Fe4Rh5Zn (110) (P4/mmm) (8.4 Å film) was studied in HSEsol, where its computed energy band gap equals 0.00 eV.
PbCdSn2Te4 (C2/m) was studied in GGA-PBEsol, where its computed energy band gap equals 0.00 eV.
SrZnAsF (P4/nmm) was studied in HSE, where its computed energy band gap equals 1.51 eV.
MgHg4Se4Te (I-4m2) was studied in PBE0, where its computed energy band gap equals 0.73 eV.
NaCuC2 (P4/mmm) was studied in HSE, where its computed energy band gap equals 2.13 eV.
CrInSe3 (Cmc21) was studied in rev-vdW-DF2, where its computed energy band gap equals 0.31 eV.
NaAuC2 (P4/mmm) was studied in DSH, where its computed energy band gap equals 2.41 eV.
CuAl5 (101) (P4/mmm) (10.9 Å film) was studied in HSE, where its computed energy band gap equals 0.00 eV.
Within HISS, the (11-20) surface of LuBiO3 (R3c) (8.8 Å film) is found to have a computed energy band gap of 4.03 eV.
Within HSE, Fe3Co2Ni3 (110) (P4mm) (8.6 Å film) is found to have a computed energy band gap of 0.00 eV.
Ca2AuN (Cmcm) was studied in DFT-LDA, where its computed energy band gap equals 0.00 eV.
Within HISS, HfZr5In4 (110) (P4/mmm) (4.4 Å film) is found to have a computed energy band gap of 0.00 eV.
Within HSE12s, the (10-10) surface of Ti3In3Al2 (P-62m) (6.4 Å film) is found to have a computed energy band gap of 0.00 eV.
SnPt2STe2Se3 (Cm) was studied in HSE03, where its computed energy band gap equals 0.39 eV.
The (110) surface of Sr3Cu4Al2 (C2/m) (16.0 Å film) was studied in HSE, where its computed energy band gap equals 0.00 eV.
Sr2ScTiO6 (Fm-3m) was studied in vdW-DF-cx, where its computed energy band gap equals 0.00 eV.
Within HISS, a thin (100)-oriented layer of HfPtPd2 (about 10 Å thick ({110} on the underlying tetragonal axes), with Ag for the outermost Pd) is found to have a computed energy band gap of 0.00 eV.
Within HSE03, BaCaPt (100) (P4/nmm) (7.1 Å film) is found to have a computed energy band gap of 0.00 eV.
Li2BaSrSb2 (11-20) (P-3m1) (7.2 Å film) was studied in GGA-PBEsol, where its computed energy band gap equals 0.69 eV.
zinc metagermanate ilmenite (10-11) (16.5 Å film) was studied in GGA-PBEsol, where its computed energy band gap equals 1.71 eV.
Within vdW-DF2, TiCoNi2Al2 (Cmmm) is found to have a computed energy band gap of 0.00 eV.
SrPt2InSb (010) (P21/m) (9.0 Å film) was studied in DFT-LDA, where its computed energy band gap equals 0.00 eV.
Within r²SCAN, CaMg3Cu3 (P63/m) is found to have a computed energy band gap of 0.00 eV.
Al3PAs2 (100) (C2) (17.8 Å film) was studied in HISS, where its computed energy band gap equals 1.95 eV.
Within r²SCAN+SOC, the (110) surface of Zr2Ag3 (I4/mmm) (9.5 Å film) is found to have a computed energy band gap of 0.00 eV.
Within HSE, Ag3ZnAl6 (P-3m1) is found to have a computed energy band gap of 0.00 eV.
CsPbSe3 (P-1) was studied in MGGAC, where its computed energy band gap equals 1.22 eV.
Within HSE12s, a thin (110)-oriented layer of LaYAgCu (about 8 Å thick, with Au for the outermost Ag) is found to have a computed energy band gap of 0.00 eV.
CaMg2Rh (010) (Pnma) (7.8 Å film) was studied in HISS, where its computed energy band gap equals 0.00 eV.
KTlCl2 (Fm-3m) was studied in DFT-LDA, where its computed energy band gap equals 3.51 eV.
Zr2BTe (11-20) (P63/mmc) (7.2 Å film) was studied in HSE, where its computed energy band gap equals 0.00 eV.
Al4PAs2Sb (I-4) was studied in mTASK, where its computed energy band gap equals 2.16 eV.